Computed values

## interstitial C at the Σ9 (221)[1-10] symmetric tilt grain boundary in CsCl-type NiAl, 1.35 solute atoms per nm²
GGA-PBEsol results
remark: not checked against measurements; a lower structure may exist
segregation energy at the most favorable site relative to the corresponding bulk NiAl site, negative if segregating: -1.06 eV